First-principles data

- dissociation of AlH2Br into AlH2 and Br in the gas phase: r2SCAN-D4//ωB97X-D3(BJ) (remark: not checked against measurements) bond dissociation energy at 0 K 4.38 eV
- dissociation of NbCl2 into NbCl and Cl in the gas phase: CCSD(T)//ωB97X-D3(BJ) (remark: not checked against measurements) bond dissociation energy at 0 K 5.12 eV
- gas-phase dissociation Ir(hfac)(CO) → Ir(hfac) + CO, hfac: hexafluoroacetylacetonato: PBE0-D3(BJ)//ωB97X-D3(BJ) (remark: not checked against measurements) bond dissociation energy at 0 K 3.13 eV
- the gas-phase dissociation CHClBr → CClBr + H: B2GP-PLYP-D3(BJ)//ωB97X-D3(BJ) (remark: not checked against measurements) bond dissociation energy at 0 K 3.72 eV
- the gas-phase dissociation Ga(NMe2) → Ga + NMe2: r2SCAN-D4//ωB97X-D3(BJ) (remark: not checked against measurements) bond dissociation energy at 0 K 2.98 eV
- dissociation of V(O)H3 into V(O)H2 and H in the gas phase: B2GP-PLYP-D3(BJ)//ωB97X-D3(BJ) (remark: not checked against measurements) bond dissociation energy at 0 K 2.33 eV
- dissociation of MoSF3 into MoSF2 and F in the gas phase: B2GP-PLYP-D3(BJ)//ωB97X-D3(BJ) (remark: not checked against measurements; spin-contaminated) bond dissociation energy at 0 K 4.78 eV
- removal of SiH3 from gaseous AsH(SiH3) to leave AsH: PBE0-D3(BJ)//ωB97X-D3(BJ) (remark: not checked against measurements) bond dissociation energy at 0 K 2.59 eV
- gas-phase dissociation Si(vinyl)F2 → SiF2 + C2H3: PBE0-D3(BJ)//ωB97X-D3(BJ) (remark: not checked against measurements) bond dissociation energy at 0 K 2.23 eV
- dissociation of GeClI into GeI and Cl in the gas phase: B2GP-PLYP-D3(BJ)//ωB97X-D3(BJ) (remark: not checked against measurements) bond dissociation energy at 0 K 3.91 eV
- gas-phase dissociation PCl2(OiPr) → PCl(OiPr) + Cl: r2SCAN-D4//ωB97X-D3(BJ) (remark: not checked against measurements) bond dissociation energy at 0 K 3.54 eV
- Ba–OH bond cleavage in gas-phase Ba(OH): B2GP-PLYP-D3(BJ)//ωB97X-D3(BJ) (remark: not checked against measurements) bond dissociation energy at 0 K 4.46 eV
- dissociation of LuH2 into LuH and H in the gas phase: PBE0-D3(BJ)//ωB97X-D3(BJ) (remark: not checked against measurements) bond dissociation energy at 0 K 2.32 eV
- removal of C2H4 from gaseous LaCl3(C2H4) to leave LaCl3: PBE0-D3(BJ)//ωB97X-D3(BJ) (remark: not checked against measurements) bond dissociation energy at 0 K 0.67 eV
- dissociation of FeOF into FeO and F in the gas phase: r2SCAN-D4//ωB97X-D3(BJ) (remark: not checked against measurements; the double hybrid and the other functionals disagree; a ground state's spin is unsure) bond dissociation energy at 0 K 5.02 eV
- removal of NH2 from gaseous GaH2(NH2) to leave GaH2: B2GP-PLYP-D3(BJ)//ωB97X-D3(BJ) (remark: not checked against measurements) bond dissociation energy at 0 K 3.99 eV